Relaxed structures from a DFT study of an adlayer of dmap on Al-terminated NiAl(100)

They can include metastable forms and reference structures, such as a clean host or a free molecule. Learned potentials proposed many of the starting structures, and made any amorphous part.

A slab (Al72C20H48N4Ni54O4), relaxed in rev-vdW-DF2 with the first 72 atoms held:
202
Lattice="12.2214 0 0 0 12.2214 0 0 0 30" pbc="T T F"
Al 2.037 0 6
Al 6.111 0 6
Al 10.184 0 6
Al 0 2.037 6
Al 4.074 2.037 6
Al 8.148 2.037 6
Al 2.037 4.074 6
Al 6.111 4.074 6
Al 10.184 4.074 6
Al 0 6.111 6
Al 4.074 6.111 6
Al 8.148 6.111 6
Al 2.037 8.148 6
Al 6.111 8.148 6
Al 10.184 8.148 6
Al 0 10.184 6
Al 4.074 10.184 6
Al 8.148 10.184 6
Ni 0 0 7.44
Ni 4.074 0 7.44
Ni 8.148 0 7.44
Ni 2.037 2.037 7.44
Ni 6.111 2.037 7.44
Ni 10.184 2.037 7.44
Ni 0 4.074 7.44
Ni 4.074 4.074 7.44
Ni 8.148 4.074 7.44
Ni 2.037 6.111 7.44
Ni 6.111 6.111 7.44
Ni 10.184 6.111 7.44
Ni 0 8.148 7.44
Ni 4.074 8.148 7.44
Ni 8.148 8.148 7.44
Ni 2.037 10.184 7.44
Ni 6.111 10.184 7.44
Ni 10.184 10.184 7.44
Al 2.037 0 8.881
Al 6.111 0 8.881
Al 10.184 0 8.881
Al 0 2.037 8.881
Al 4.074 2.037 8.881
Al 8.148 2.037 8.881
Al 2.037 4.074 8.881
Al 6.111 4.074 8.881
Al 10.184 4.074 8.881
Al 0 6.111 8.881
Al 4.074 6.111 8.881
Al 8.148 6.111 8.881
Al 2.037 8.148 8.881
Al 6.111 8.148 8.881
Al 10.184 8.148 8.881
Al 0 10.184 8.881
Al 4.074 10.184 8.881
Al 8.148 10.184 8.881
Ni 0 0 10.321
Ni 4.074 0 10.321
Ni 8.148 0 10.321
Ni 2.037 2.037 10.321
Ni 6.111 2.037 10.321
Ni 10.184 2.037 10.321
Ni 0 4.074 10.321
Ni 4.074 4.074 10.321
Ni 8.148 4.074 10.321
Ni 2.037 6.111 10.321
Ni 6.111 6.111 10.321
Ni 10.184 6.111 10.321
Ni 0 8.148 10.321
Ni 4.074 8.148 10.321
Ni 8.148 8.148 10.321
Ni 2.037 10.184 10.321
Ni 6.111 10.184 10.321
Ni 10.184 10.184 10.321
Al 8.176 2.047 11.747
Al 2.036 8.146 11.741
Al 0.005 10.206 11.737
Al 6.098 12.182 11.735
Al 2.058 0.018 11.772
Al 10.214 0.027 11.773
Al 12.209 2.046 11.774
Al 4.06 2.055 11.759
Al 2.009 4.066 11.787
Al 6.099 4.084 11.791
Al 10.178 4.088 11.792
Al 4.075 6.104 11.765
Al 8.113 6.101 11.81
Al 12.203 6.114 11.787
Al 6.127 8.14 11.781
Al 10.167 8.129 11.785
Al 8.175 10.141 11.767
Al 4.095 10.189 11.788
Ni 6.171 1.963 13.062
Ni 0.025 8.25 13.145
Ni 4.046 8.118 13.15
Ni 8.157 12.165 13.159
Ni 4.043 0.001 13.321
Ni 2.064 2.051 13.327
Ni 10.08 2.157 13.324
Ni 3.964 4.184 13.301
Ni 2.045 6.047 13.316
Ni 10.055 6.054 13.312
Ni 2.046 10.246 13.291
Ni 6.251 10.222 13.315
Ni 10.212 10.21 13.287
Ni 0.09 12.141 13.254
Ni 0.005 4.105 13.367
Ni 8.149 4.072 13.413
Ni 6.082 6.05 13.369
Ni 8.145 8.114 13.366
Al 10.202 0.073 14.522
Al 12.187 1.966 14.464
Al 4.166 2.094 14.489
Al 12.19 6.25 14.531
Al 2.034 8.16 14.492
Al 6.051 8.162 14.525
Al 6.113 0.04 14.563
Al 8.036 1.944 14.623
Al 6.033 3.945 14.572
Al 10.234 8.122 14.558
Al 4.135 10.131 14.576
Al 2.063 0.014 14.726
Al 10.229 4.124 14.744
Al 4.031 6.194 14.719
Al 8.242 10.192 14.717
Al 12.217 10.178 14.657
Al 1.998 4.037 14.776
Al 8.072 6.085 14.794
O 7.02 0.928 16.001
O 0.066 10.309 16.435
O 2.189 3.753 16.543
O 8.172 6 16.582
H 1.448 8.844 16.795
H 4.236 0.05 16.948
H 12.215 3.216 16.888
H 3.349 1.611 17.029
H 10.805 2.114 17.003
H 8.61 3.045 16.959
N 10.341 4.176 16.959
N 3.817 6.305 17.012
H 1.742 6.448 16.999
H 4.982 8.069 16.968
H 3.143 10.29 17.014
N 8.161 10.315 16.977
N 2.133 12.096 16.952
H 4.838 4.46 17.127
H 11.886 5.608 17.068
H 5.843 5.937 17.119
H 8.47 8.214 17.099
H 6.772 8.727 17.108
H 9.909 11.53 17.115
H 0.055 0.164 17.22
H 3.242 8.324 17.15
H 10.194 9.796 17.18
H 6.181 11.006 17.172
C 7.432 0.536 17.314
H 1.088 1.646 17.298
H 10.247 6.27 17.26
C 1.031 9.772 17.278
C 3.369 0.568 17.38
H 8.515 0.747 17.395
C 11.231 3.067 17.354
H 7.038 4.499 17.432
C 10.899 5.43 17.517
C 4.926 5.485 17.513
C 4.076 7.687 17.457
C 7.777 8.976 17.476
C 9.512 10.585 17.513
C 2.241 10.715 17.499
C 0.998 0.591 17.577
C 9.019 3.881 17.552
C 8 5.035 17.578
C 2.506 5.939 17.615
C 7.182 11.276 17.561
C 2.126 4.466 17.744
H 6.672 2.423 18.059
H 1.071 4.544 18.085
C 6.696 1.368 18.366
H 11.856 8.566 18.412
H 3.434 0.559 18.485
H 5.657 1.032 18.485
H 11.339 3.041 18.457
H 3.835 3.375 18.622
H 9.168 3.514 18.587
H 11.009 5.335 18.615
H 4.955 5.484 18.619
H 2.461 6.377 18.633
H 4.191 7.715 18.559
H 7.779 8.973 18.583
C 0.408 9.327 18.603
H 9.479 10.619 18.62
H 2.453 10.809 18.584
H 1.064 0.5 18.679
H 7.173 11.103 18.657
C 2.817 3.691 18.88
C 7.946 5.72 18.95
H 7.157 6.486 18.955
H 2.234 2.787 19.105
H 12.162 10.18 19.122
H 8.897 6.217 19.191
H 7.198 1.291 19.344
H 1.169 8.889 19.27
H 7.722 4.99 19.745
H 2.857 4.3 19.797

A slab (Al72C25H60N5Ni54O5), relaxed in rev-vdW-DF2 with the first 72 atoms held:
221
Lattice="12.2214 0 0 0 12.2214 0 0 0 30" pbc="T T F"
Al 2.037 0 6
Al 6.111 0 6
Al 10.184 0 6
Al 0 2.037 6
Al 4.074 2.037 6
Al 8.148 2.037 6
Al 2.037 4.074 6
Al 6.111 4.074 6
Al 10.184 4.074 6
Al 0 6.111 6
Al 4.074 6.111 6
Al 8.148 6.111 6
Al 2.037 8.148 6
Al 6.111 8.148 6
Al 10.184 8.148 6
Al 0 10.184 6
Al 4.074 10.184 6
Al 8.148 10.184 6
Ni 0 0 7.44
Ni 4.074 0 7.44
Ni 8.148 0 7.44
Ni 2.037 2.037 7.44
Ni 6.111 2.037 7.44
Ni 10.184 2.037 7.44
Ni 0 4.074 7.44
Ni 4.074 4.074 7.44
Ni 8.148 4.074 7.44
Ni 2.037 6.111 7.44
Ni 6.111 6.111 7.44
Ni 10.184 6.111 7.44
Ni 0 8.148 7.44
Ni 4.074 8.148 7.44
Ni 8.148 8.148 7.44
Ni 2.037 10.184 7.44
Ni 6.111 10.184 7.44
Ni 10.184 10.184 7.44
Al 2.037 0 8.881
Al 6.111 0 8.881
Al 10.184 0 8.881
Al 0 2.037 8.881
Al 4.074 2.037 8.881
Al 8.148 2.037 8.881
Al 2.037 4.074 8.881
Al 6.111 4.074 8.881
Al 10.184 4.074 8.881
Al 0 6.111 8.881
Al 4.074 6.111 8.881
Al 8.148 6.111 8.881
Al 2.037 8.148 8.881
Al 6.111 8.148 8.881
Al 10.184 8.148 8.881
Al 0 10.184 8.881
Al 4.074 10.184 8.881
Al 8.148 10.184 8.881
Ni 0 0 10.321
Ni 4.074 0 10.321
Ni 8.148 0 10.321
Ni 2.037 2.037 10.321
Ni 6.111 2.037 10.321
Ni 10.184 2.037 10.321
Ni 0 4.074 10.321
Ni 4.074 4.074 10.321
Ni 8.148 4.074 10.321
Ni 2.037 6.111 10.321
Ni 6.111 6.111 10.321
Ni 10.184 6.111 10.321
Ni 0 8.148 10.321
Ni 4.074 8.148 10.321
Ni 8.148 8.148 10.321
Ni 2.037 10.184 10.321
Ni 6.111 10.184 10.321
Ni 10.184 10.184 10.321
Al 8.131 6.123 11.746
Al 0.005 10.141 11.723
Al 6.111 0.04 11.805
Al 0.015 2.031 11.758
Al 4.125 2.043 11.772
Al 8.121 2.043 11.789
Al 2.038 4.096 11.791
Al 6.128 4.072 11.794
Al 10.2 4.055 11.757
Al 0.008 6.094 11.782
Al 4.066 6.118 11.762
Al 2.029 8.124 11.789
Al 10.176 8.12 11.775
Al 6.078 8.173 11.782
Al 4.061 10.211 11.779
Al 8.149 10.222 11.767
Al 2.069 12.198 11.774
Al 10.152 12.212 11.751
Ni 2.093 2.057 13.129
Ni 10.201 2.065 13.166
Ni 4.164 4.033 13.243
Ni 8.138 4.076 13.24
Ni 10.19 6.026 13.153
Ni 8.064 8.202 13.238
Ni 10.291 10.109 13.217
Ni 12.211 12.092 13.163
Ni 4.177 0.122 13.348
Ni 1.956 6.113 13.334
Ni 6.116 6.149 13.312
Ni 0.008 8.172 13.341
Ni 4.02 8.181 13.319
Ni 1.906 10.1 13.289
Ni 6.118 10.27 13.317
Ni 8.023 0.119 13.36
Ni 0.011 4.021 13.443
Ni 6.151 2.109 13.576
Al 10.156 -0.001 14.45
Al 0.049 1.893 14.521
Al 4.042 6.084 14.471
Al 8.195 6.152 14.5
Al 8.256 10.226 14.486
Al 3.981 10.264 14.487
Al 2.038 12.214 14.52
Al 12.13 6.109 14.596
Al 10.138 8.057 14.57
Al 4.008 2.095 14.702
Al 8.293 2.125 14.695
Al 2.126 4.017 14.66
Al 10.142 4.079 14.707
Al 2.012 8.123 14.733
Al 6.059 8.233 14.673
Al 12.169 10.208 14.739
Al 6.17 4.192 14.83
Al 6.107 0.011 14.875
O 3.03 2.971 16.098
O 9.254 3.083 16.121
O 2.09 8.111 16.501
O 6.304 4.645 16.562
H 7.53 10.371 16.615
O 6.19 11.94 16.657
H 11.051 0.021 16.801
H 10.997 2.23 16.835
N 6.003 8.335 16.826
H 4.709 10 16.817
H 5.186 6.387 16.937
H 3.966 7.738 16.929
H 0.585 0.135 17.014
N 12.019 10.385 16.966
H 6.581 1.944 17.097
H 7.439 6.837 17.099
H 8.121 8.481 17.056
H 10.715 8.712 17.15
H 9.915 10.293 17.064
H 9.077 0.625 17.158
H 1.365 2.502 17.206
C 10.011 2.571 17.235
H 0.276 5.913 17.221
H 2.432 0.416 17.331
C 4.946 7.401 17.288
C 6.689 10.781 17.254
C 11.909 11.811 17.331
C 2.459 2.598 17.38
H 0.391 4.156 17.373
H 0.281 7.844 17.445
C 7.28 7.877 17.417
C 5.62 9.678 17.357
H 1.864 10.414 17.386
H 4.028 1.098 17.543
H 5.029 2.659 17.528
C 10.779 9.755 17.48
H 10.226 6.946 17.609
C 1.249 8.369 17.582
N 10.705 4.92 17.702
C 0.972 9.862 17.727
C 6.079 2.597 17.818
C 6.631 4.001 17.787
C 12.141 5.047 17.801
C 2.984 1.229 17.861
C 9.287 1.421 17.891
H 7.73 3.969 17.855
H 2.667 4.687 17.87
H 8.327 1.755 18.302
C 10.244 3.667 18.276
H 8.951 5.907 18.28
C 10.034 6.08 18.258
C 2.744 3.714 18.381
H 4.934 7.4 18.394
H 5.328 9.536 18.416
H 11.763 11.902 18.421
H 7.221 7.914 18.52
H 10.761 9.81 18.586
C 7.288 11.042 18.639
H 8.101 11.768 18.596
H 9.888 1.001 18.713
H 5.063 5.158 18.677
H 2.22 6.816 18.748
H 6.134 2.138 18.816
H 3.745 3.601 18.809
H 9.3 3.848 18.806
H 0.792 10.111 18.791
H 0.25 5.17 18.858
C 1.89 7.856 18.877
H 10.957 3.277 19.037
C 6.079 4.848 18.954
H 6.684 5.779 19.058
H 2.77 8.466 19.141
H 7.683 10.107 19.067
H 2.033 3.699 19.218
N 2.955 1.101 19.313
H 10.377 6.316 19.294
H 6.518 11.424 19.325
H 4.836 0.21 19.387
H 0.948 1.736 19.46
H 3.492 11.251 19.503
H 1.175 7.897 19.713
H 1.185 0 19.815
C 3.83 0.054 19.795
C 1.638 1.01 19.915
H 7.795 3.105 20.15
N 5.98 4.17 20.244
C 7.277 3.825 20.798
H 4.216 5.178 20.771
H 3.883 0.09 20.895
H 7.939 4.716 20.925
H 1.709 1.237 20.991
C 5.218 4.981 21.179
H 5.705 5.963 21.392
H 7.145 3.355 21.784
H 5.105 4.444 22.133

A slab (Al72C25H60N5Ni54O5), relaxed in rev-vdW-DF2 with the first 72 atoms held:
221
Lattice="12.2214 0 0 0 12.2214 0 0 0 30" pbc="T T F"
Al 2.037 0 6
Al 6.111 0 6
Al 10.184 0 6
Al 0 2.037 6
Al 4.074 2.037 6
Al 8.148 2.037 6
Al 2.037 4.074 6
Al 6.111 4.074 6
Al 10.184 4.074 6
Al 0 6.111 6
Al 4.074 6.111 6
Al 8.148 6.111 6
Al 2.037 8.148 6
Al 6.111 8.148 6
Al 10.184 8.148 6
Al 0 10.184 6
Al 4.074 10.184 6
Al 8.148 10.184 6
Ni 0 0 7.44
Ni 4.074 0 7.44
Ni 8.148 0 7.44
Ni 2.037 2.037 7.44
Ni 6.111 2.037 7.44
Ni 10.184 2.037 7.44
Ni 0 4.074 7.44
Ni 4.074 4.074 7.44
Ni 8.148 4.074 7.44
Ni 2.037 6.111 7.44
Ni 6.111 6.111 7.44
Ni 10.184 6.111 7.44
Ni 0 8.148 7.44
Ni 4.074 8.148 7.44
Ni 8.148 8.148 7.44
Ni 2.037 10.184 7.44
Ni 6.111 10.184 7.44
Ni 10.184 10.184 7.44
Al 2.037 0 8.881
Al 6.111 0 8.881
Al 10.184 0 8.881
Al 0 2.037 8.881
Al 4.074 2.037 8.881
Al 8.148 2.037 8.881
Al 2.037 4.074 8.881
Al 6.111 4.074 8.881
Al 10.184 4.074 8.881
Al 0 6.111 8.881
Al 4.074 6.111 8.881
Al 8.148 6.111 8.881
Al 2.037 8.148 8.881
Al 6.111 8.148 8.881
Al 10.184 8.148 8.881
Al 0 10.184 8.881
Al 4.074 10.184 8.881
Al 8.148 10.184 8.881
Ni 0 0 10.321
Ni 4.074 0 10.321
Ni 8.148 0 10.321
Ni 2.037 2.037 10.321
Ni 6.111 2.037 10.321
Ni 10.184 2.037 10.321
Ni 0 4.074 10.321
Ni 4.074 4.074 10.321
Ni 8.148 4.074 10.321
Ni 2.037 6.111 10.321
Ni 6.111 6.111 10.321
Ni 10.184 6.111 10.321
Ni 0 8.148 10.321
Ni 4.074 8.148 10.321
Ni 8.148 8.148 10.321
Ni 2.037 10.184 10.321
Ni 6.111 10.184 10.321
Ni 10.184 10.184 10.321
Al 4.103 2.05 11.743
Al 8.157 10.187 11.741
Al 12.219 10.156 11.743
Al 6.071 0.018 11.767
Al 8.14 2.045 11.773
Al 12.216 2.022 11.76
Al 10.192 4.047 11.768
Al 2.041 4.106 11.769
Al 6.154 4.08 11.794
Al 0.017 6.114 11.784
Al 4.083 6.132 11.755
Al 8.151 6.104 11.768
Al 2.04 8.145 11.796
Al 6.092 8.149 11.784
Al 10.193 8.123 11.785
Al 4.05 10.204 11.773
Al 2.034 12.2 11.783
Al 10.151 12.217 11.776
Ni 2.073 2.075 13.09
Ni 7.991 0.001 13.202
Ni 4.165 4.065 13.193
Ni 10.224 6 13.175
Ni 8.091 8.174 13.233
Ni 12.159 12.112 13.221
Ni 4.099 0.104 13.298
Ni 10.237 2.09 13.274
Ni 8.158 4.063 13.345
Ni 2.014 6.135 13.3
Ni 6.151 6.117 13.344
Ni 4.079 8.203 13.324
Ni 1.915 10.145 13.301
Ni 10.295 10.113 13.285
Ni 6.096 10.22 13.287
Ni 6.079 2.08 13.413
Ni 0.008 4.036 13.364
Ni 0.04 8.205 13.366
Al 10.081 0.015 14.522
Al 0.085 1.927 14.546
Al 8.187 1.984 14.525
Al 4.078 6.1 14.469
Al 8.222 6.144 14.542
Al 8.23 10.202 14.453
Al 3.987 10.274 14.504
Al 2.015 0.024 14.572
Al 3.977 2.11 14.639
Al 2.089 4.062 14.613
Al 12.211 6.119 14.598
Al 10.169 8.021 14.564
Al 2.062 8.139 14.731
Al 6.109 8.209 14.705
Al 6.072 0.016 14.761
Al 6.15 4.104 14.826
Al 10.199 4.066 14.758
Al 12.189 10.225 14.79
O 3.027 3.094 15.97
H 7.551 10.404 16.422
O 10.015 4.213 16.504
O 2.257 8.207 16.488
O 6.164 11.944 16.534
O 5.95 4.095 16.594
H 8.246 2.485 16.876
N 6.152 8.348 16.892
H 5.396 6.371 17.04
H 4.138 7.674 17.029
H 4.796 9.965 16.955
H 9.943 10.069 17.009
N 12.03 10.334 17.003
H 10.955 12.171 16.967
H 0.506 0.12 17.108
H 8.269 8.553 17.092
C 6.774 10.847 17.131
H 11.861 4.863 17.219
H 7.649 6.894 17.214
H 10.872 8.552 17.224
H 3.355 0.804 17.325
H 1.58 2.436 17.278
C 2.615 2.831 17.328
H 11.596 2.372 17.421
C 5.135 7.383 17.388
H 0.473 7.732 17.429
C 5.768 9.704 17.411
C 11.861 11.748 17.431
C 7.447 7.941 17.483
C 10.825 9.619 17.486
H 1.867 10.442 17.461
H 6.768 1.796 17.62
C 10.905 4.407 17.58
H 7.674 4.726 17.574
C 1.381 8.355 17.574
H 4.58 2.058 17.653
C 7.519 2.594 17.704
C 6.869 3.969 17.67
H 1.876 4.83 17.676
C 1 9.827 17.759
C 3.546 1.756 17.887
H 9.707 6.125 17.898
H 3.627 4.612 17.961
C 2.639 4.147 18.084
H 8.322 12.015 18.085
C 11.197 3.041 18.202
C 7.569 11.264 18.367
C 10.247 5.414 18.545
H 5.133 7.396 18.494
H 5.601 9.601 18.502
H 11.757 11.789 18.531
H 8.103 2.463 18.628
H 10.263 2.599 18.583
H 7.395 8.028 18.585
H 10.752 9.727 18.583
H 2.441 6.859 18.734
H 0.787 10.022 18.828
H 8.08 10.402 18.824
H 5.567 5.182 18.887
C 2.061 7.881 18.861
H 11.919 3.089 19.028
C 6.126 4.241 18.995
H 2.906 8.54 19.119
H 6.902 11.705 19.121
H 5.367 3.456 19.167
H 2.454 3.994 19.157
H 9.484 4.884 19.164
H 1.909 0.069 19.33
N 3.442 1.559 19.329
H 1.341 1.764 19.421
N 11.147 6.218 19.384
H 9.739 7.78 19.433
H 4.347 11.842 19.364
H 5.458 1.017 19.484
C 2.134 1.078 19.745
H 1.344 7.882 19.694
C 4.472 0.645 19.789
H 0.442 4.809 19.791
C 10.368 7.2 20.125
N 7.029 4.346 20.155
H 7.042 6.447 20.183
C 11.936 5.431 20.322
H 7.108 2.278 20.546
H 11.04 7.895 20.653
H 2.101 1.009 20.843
H 4.445 0.57 20.887
C 6.866 5.603 20.865
H 9.697 6.731 20.881
H 11.302 4.774 20.964
H 0.276 6.109 20.983
C 6.919 3.223 21.073
H 5.849 5.722 21.309
H 5.913 3.154 21.549
H 7.601 5.67 21.682
H 7.672 3.323 21.87

A slab (Al72C25H60N5Ni54O5), relaxed in rev-vdW-DF2 with the first 72 atoms held:
221
Lattice="12.2214 0 0 0 12.2214 0 0 0 30" pbc="T T F"
Al 2.037 0 6
Al 6.111 0 6
Al 10.184 0 6
Al 0 2.037 6
Al 4.074 2.037 6
Al 8.148 2.037 6
Al 2.037 4.074 6
Al 6.111 4.074 6
Al 10.184 4.074 6
Al 0 6.111 6
Al 4.074 6.111 6
Al 8.148 6.111 6
Al 2.037 8.148 6
Al 6.111 8.148 6
Al 10.184 8.148 6
Al 0 10.184 6
Al 4.074 10.184 6
Al 8.148 10.184 6
Ni 0 0 7.44
Ni 4.074 0 7.44
Ni 8.148 0 7.44
Ni 2.037 2.037 7.44
Ni 6.111 2.037 7.44
Ni 10.184 2.037 7.44
Ni 0 4.074 7.44
Ni 4.074 4.074 7.44
Ni 8.148 4.074 7.44
Ni 2.037 6.111 7.44
Ni 6.111 6.111 7.44
Ni 10.184 6.111 7.44
Ni 0 8.148 7.44
Ni 4.074 8.148 7.44
Ni 8.148 8.148 7.44
Ni 2.037 10.184 7.44
Ni 6.111 10.184 7.44
Ni 10.184 10.184 7.44
Al 2.037 0 8.881
Al 6.111 0 8.881
Al 10.184 0 8.881
Al 0 2.037 8.881
Al 4.074 2.037 8.881
Al 8.148 2.037 8.881
Al 2.037 4.074 8.881
Al 6.111 4.074 8.881
Al 10.184 4.074 8.881
Al 0 6.111 8.881
Al 4.074 6.111 8.881
Al 8.148 6.111 8.881
Al 2.037 8.148 8.881
Al 6.111 8.148 8.881
Al 10.184 8.148 8.881
Al 0 10.184 8.881
Al 4.074 10.184 8.881
Al 8.148 10.184 8.881
Ni 0 0 10.321
Ni 4.074 0 10.321
Ni 8.148 0 10.321
Ni 2.037 2.037 10.321
Ni 6.111 2.037 10.321
Ni 10.184 2.037 10.321
Ni 0 4.074 10.321
Ni 4.074 4.074 10.321
Ni 8.148 4.074 10.321
Ni 2.037 6.111 10.321
Ni 6.111 6.111 10.321
Ni 10.184 6.111 10.321
Ni 0 8.148 10.321
Ni 4.074 8.148 10.321
Ni 8.148 8.148 10.321
Ni 2.037 10.184 10.321
Ni 6.111 10.184 10.321
Ni 10.184 10.184 10.321
Al 8.132 6.125 11.746
Al 0.005 10.138 11.724
Al 6.111 0.041 11.806
Al 0.013 2.03 11.758
Al 4.123 2.043 11.773
Al 8.12 2.045 11.789
Al 2.038 4.094 11.791
Al 6.126 4.073 11.793
Al 10.199 4.056 11.754
Al 0.01 6.094 11.786
Al 4.065 6.118 11.762
Al 2.03 8.122 11.79
Al 10.178 8.122 11.773
Al 6.079 8.174 11.781
Al 4.062 10.211 11.778
Al 8.151 10.223 11.766
Al 2.069 12.198 11.773
Al 10.152 12.211 11.752
Ni 2.085 2.054 13.131
Ni 10.193 6.029 13.149
Ni 10.196 2.067 13.166
Ni 4.161 4.035 13.24
Ni 8.134 4.079 13.24
Ni 8.064 8.204 13.241
Ni 10.294 10.108 13.224
Ni 12.211 12.093 13.159
Ni 1.952 6.109 13.34
Ni 6.116 6.152 13.31
Ni 0.009 8.166 13.35
Ni 4.027 8.182 13.317
Ni 1.911 10.1 13.282
Ni 6.121 10.269 13.316
Ni 4.176 0.122 13.351
Ni 8.025 0.127 13.361
Ni 0.018 4.019 13.435
Ni 6.152 2.109 13.575
Al 10.157 0.004 14.453
Al 0.042 1.891 14.528
Al 4.042 6.086 14.47
Al 8.196 6.152 14.5
Al 8.256 10.232 14.481
Al 3.984 10.264 14.487
Al 2.034 12.21 14.522
Al 12.129 6.1 14.619
Al 10.137 8.051 14.563
Al 4.007 2.096 14.698
Al 8.295 2.138 14.705
Al 2.125 4.017 14.663
Al 10.146 4.077 14.683
Al 2.019 8.123 14.726
Al 6.065 8.233 14.678
Al 12.176 10.208 14.737
Al 6.161 4.192 14.825
Al 6.109 0.013 14.871
O 3.022 2.967 16.092
O 9.268 3.137 16.129
O 2.127 8.164 16.491
O 6.234 4.634 16.559
H 7.544 10.369 16.599
O 6.204 11.94 16.651
N 6.024 8.335 16.834
H 4.729 9.998 16.826
H 11.01 12.215 16.811
H 11.009 2.333 16.91
H 5.194 6.392 16.947
H 3.984 7.752 16.933
H 0.539 0.121 17.044
H 9.893 10.248 17.032
N 11.996 10.363 16.963
H 9.097 0.686 17.13
H 6.572 1.945 17.092
H 7.464 6.832 17.123
H 8.142 8.477 17.075
H 10.706 8.671 17.1
H 1.35 2.499 17.189
C 6.71 10.784 17.245
H 2.401 0.406 17.303
C 10 2.645 17.272
C 4.96 7.408 17.295
C 11.866 11.784 17.343
C 2.444 2.586 17.368
H 0.263 4.12 17.378
H 0.286 5.885 17.406
H 0.302 7.82 17.372
C 7.298 7.875 17.432
C 5.644 9.681 17.362
C 10.757 9.711 17.45
H 1.831 10.419 17.432
H 4.003 1.074 17.517
H 5.009 2.623 17.54
C 1.253 8.361 17.559
C 0.941 9.844 17.738
C 2.961 1.21 17.839
C 6.063 2.585 17.819
C 6.585 4.001 17.782
H 7.684 3.993 17.835
C 9.285 1.464 17.888
H 2.632 4.67 17.878
N 10.66 4.994 17.884
C 12.106 4.997 17.915
H 10.478 7.049 18.231
H 8.314 1.771 18.294
C 2.731 3.693 18.377
C 10.145 3.721 18.35
H 4.946 7.41 18.401
H 5.358 9.544 18.424
H 11.707 11.861 18.433
H 7.232 7.92 18.535
H 9.029 6.089 18.625
H 10.723 9.748 18.556
C 7.327 11.055 18.619
H 8.17 11.745 18.552
H 9.881 1.03 18.706
H 5.021 5.165 18.669
C 10.126 6.101 18.658
H 2.225 6.793 18.703
H 6.136 2.124 18.816
H 3.74 3.588 18.787
H 9.158 3.894 18.794
H 0.733 10.063 18.804
C 1.872 7.822 18.852
C 6.03 4.844 18.953
H 0.268 4.981 18.961
H 6.642 5.768 19.07
H 7.685 10.118 19.072
H 10.781 3.299 19.168
H 2.035 3.658 19.225
H 2.733 8.44 19.155
H 4.807 0.158 19.346
N 2.936 1.072 19.289
H 6.578 11.491 19.297
H 0.933 1.721 19.444
H 3.451 11.215 19.477
H 10.446 6.063 19.727
H 1.136 7.826 19.672
C 3.803 0.015 19.764
H 1.16 12.204 19.8
C 1.62 0.991 19.897
H 7.727 3.093 20.164
N 5.911 4.158 20.238
H 4.143 5.17 20.745
C 7.197 3.805 20.811
H 3.867 0.051 20.863
H 1.697 1.217 20.973
H 7.857 4.694 20.962
C 5.138 4.966 21.166
H 5.625 5.946 21.391
H 7.047 3.324 21.789
H 5.01 4.425 22.115
